First-principles data

According to LAK on r²SCAN geometries, an O atom (bonded to 1 Ga and 2 Zn; 2.73 Å from the defect) at interstitial H (charge -1; as H on metal; nearest metals Zn at 1.7 Å, Zn at 1.7 Å, Ga at 3.3 Å, Zn at 3.5 Å and In at 3.7 Å) in amorphous InGaZnO4 of low density (5.53 g/cm³) (remark: such values missed their lab check; a learned potential made the glass; usually not the lowest form at this charge) has a quadrupole coupling C_Q of ¹⁷O of 5.32 MHz.